{"formula": "CsCdBrCl2", "sg": "P4/mmm", "xc": "PET-OMAD-S (machine-learned potential)", "mean atomic volume [Å³/atom]": 30}
{"formula": "Ti5Co4Al", "sg": "P4/mmm", "case": "(101) surface, 11.3 Å film", "xc": "DFT-PBEsol", "surface energy [J m-2]": 2.5}